Compound, Symmetry, Case, Method, Remark, Result
TiGeO4(010), Cmmm, 6.5 Å film, rigid-ion Morse (force field), -, γ_surf 1.59 J/m2
Co2AsI, P-6m2, "(11-20) surface, 5.4 Å film", DFT (PBE), -, N(E) within ~0.2 eV of EF 0.822 states/eV per atom
tetragonal BaNi2P4, -, "neutral missing Ni atom, 28-atom cell", DFT (PBE), -, N(E) within ~0.4 eV of EF 0.366 states/eV per atom
In4PAs3, R3m, "neutral In vacancy (site 3 of 4), 32-atom cell", AM05, -, calculated energy gap between occupied and unoccupied states 0.000 eV
beta-MoSi2, P6222, "(0001) surface, 4.4 Å film", DFT (r2SCAN), doubtful: it includes the strain energy of another functional's geometry, γ_surf 2.15 J/m2
NiCu2Al3, P2/m, "neutral missing Al atom (next to 4 Cu and 4 Ni), 24-atom cell", DFT (r2SCAN), -, N(E) within ~0.4 eV of EF 0.251 states/eV per atom
chalcostibite CuSbS2, Pnma, "(100) surface, 6.0 Å film", DFT (r2SCAN), -, γ_surf 0.47 J/m2
SnSi2Ge3, P3m1, "Sb substituting for Ge (next to 4 Si), 1 in 12", DFT (PBE), -, substitutional energy 0.72 eV
Hf2ZrS2Se4, Cm, "2D form, 1 layer", r²SCAN+D3(BJ), -, mean nearest-neighbour (NN) spacing 2.600 Å; out-of-plane distance between the outermost atoms 3.164 Å; lattice constant a 6.458 Å; cell length b 11.19 Å
TlSrI3, Cmcm, -, HSE06@PBE, -, calculated band-gap energy 4.11 eV
Ni6InAs, P4/mmm, "neutral In-on-As antisite, 32-atom cell", WC, doubtful, total spin moment per cell 0.033 Bohr magnetons
indium monoselenide, R3m, "2D form, 3 layers", DFT (LDA), -, cleavage energy 0.18 J/m2
B2 cobalt monosilicide(110), -, 7.8 Å film, vdW-DF, doubtful: it includes the strain energy of another functional's geometry, γ_surf 0.56 J/m2
FeNiAs4, R-3m, -, PET-OMat-S (machine-learned potential), without LO-TO splitting, highest phonon wavenumber at q = 0 (without LO–TO splitting) 213 cm⁻¹
Zr8CN7, C2/m, "B atom occupying a N lattice site (site 3 of 4), 14.3% B", optB88-vdW, -, N(E) within ~0.4 eV of EF 0.292 states/eV per atom
yttrium tritelluride, Cmcm, "2D form, 1 layer", rev-vdW-DF2, -, electron work function 4.94 eV
gamma-germanium nitride, -, "neutral missing Ge atom (4-fold site), 28-atom cell", DFT (PBE), -, calculated width of the largest electronic gap close to EF 1.466 eV; calculated energy gap between occupied and unoccupied states 0.300 eV
Ta3Mo3N4(110), P4mm, 8.6 Å film, DFT (r2SCAN), -, electron work function 3.47 eV
Hg2ZnTeS2, Imm2, -, DFT (PBE), -, density 6.625 g cm⁻³; mean nearest-neighbour (NN) spacing 2.493 Å; lattice constant a 4.291 Å; cell length b 12.65 Å; unit-cell edge length c 6.078 Å; average distance d_avg from Te to the 4 nearest atoms 2.748 Å
Cu2InAlO4, P-1, "Hg atom occupying an Al lattice site, 1 in 4", DFT (PBE), doubtful, substitutional energy 6.65 eV
PbCdTe2, R-3m, -, MACE-MPA-0 (machine-learned potential), -, bulk modulus B 42 GPa
WTiSiGe, Pmm2, "neutral Ge-on-W antisite, 32-atom cell", AM05, -, N(E) within ~0.4 eV of EF 0.477 states/eV per atom
TlSe, I4/mcm, "(101) surface, 10.3 Å film", DFT (LDA), "doubtful: the cells may differ in a second way, such as a distortion that only some of them made, so their differences needn't come from the stated change", electron affinity 4.66 eV
SnPtSSe3, Pm, "neutral missing S atom (next to 2 Pt and 1 Sn), 24-atom cell", rev-vdW-DF2, -, calculated energy gap between occupied and unoccupied states 0.000 eV